Computed values

Q: What does HSE06 give for C substituting for N in Hf6NO (R-3) (1 in 4)?
A: The density of states within about 0.4 eV of the Fermi level is 0.375 states/eV per atom.

Q: What does vdW-DF give for the (100) surface of Ba2InO3Cl (P4/nmm) (10.5 Å film)?
A: The electron affinity is 2.73 eV.

Q: What does r2SCAN+SOC give for the (100) facet of HfTi2Ga2 (P4/mbm) (10.8 Å thick layer)?
A: The density of states within about 0.2 eV of the Fermi level is 1.097 states/eV per atom.

Q: What does r²SCAN give for the (111) facet of Sc2Ni6B (Fm-3m) (4.3 Å thick layer)?
A: The mean distance to the nearest neighbour is 2.084 Å, the distance between the film's outermost nuclei is 2.408 Å and the shortest distance between two atoms is 1.936 Å.

Q: What does HSE06 give for substitutional B on the Al site in chalcopyrite silver aluminum sulfide (substitution level 1/10)?
A: The computed widest gap near the Fermi level is 3.156 eV and the computed gap between filled and empty levels is 3.156 eV.
In experiments on undoped AgAlS2 (chalcopyrite, I-42d), the band gap is 3.13 eV.

Task: estimate the PBEsol+U result for substitutional Cr on the Cu site (site 1 of 2) in CuPtF6 (P-1) (substitution level 1/6).
Answer: net spin moment of the cell 7 μB and largest spin moment on one atom 2.832 μB

Task: estimate the r²SCAN result for NbTaW7 (Fmm2).
Answer: mean distance from Ta to its 8 nearest neighbours 2.789 Å

Task: estimate the HSE06 result for substitutional I on the S site in HfZrCS (P63mc) (substitution level 1/8) (remark: doubtful).
Answer: density of states within about 0.4 eV of the Fermi level 0.218 states/eV per atom

Task: estimate the r2SCAN+SOC result for Hf substituting for Zr (8-fold site) in Zr5Ge3N (P63/mcm) (3.33% Hf).
Answer: density of states within about 0.4 eV of the Fermi level 0.419 states/eV per atom

Task: estimate the GGA-PBEsol result for NbAsTe (C2/m).
Answer: volume 20.6 Å³/atom

Q: What does DD-r2SCANH give for substitutional Br on the Se site (next to 3 Hf) in Hf2ZrS4Se2 (P3m1) (substitution level 1/8)?
A: The computed gap between filled and empty levels is 0.000 eV.

Task: estimate the HSE06 result for substitutional Sc on the Li site (site 1 of 2) in hexagonal lithium peroxide (P63/mmc) (substitution level 1/16).
Answer: lattice constant a 3.120 Å, lattice constant c 8.139 Å, mean distance from the doped site to its 6 nearest neighbours 2.120 Å and change in volume per atom 6.761 %

Task: estimate the PBEsol+DMFT result for Rb2MnBr4 (I4/mmm).
Answer: largest lasting moment of a d shell in the paramagnet 4.853 μB and largest instantaneous moment of a d shell 4.868 μB

Q: What does r2SCAN+rVV10+SOC give for substitutional As on the Te site in PtTe (R-3m) (substitution level 1/14)?
A: The density of states within about 0.4 eV of the Fermi level is 0.437 states/eV per atom.

Q: What does GGA-PBEsol give for a (110) slab of YMnAu4 (about 8 Å thick, with silver in place of the outermost gold) (remark: doubtful)?
A: The spin polarisation near the Fermi level is -18.95 %.

Task: estimate the GGA-PBEsol result for Ca3Pd2Ag (P4/mmm).
Answer: density of states within about 0.4 eV of the Fermi level 0.409 states/eV per atom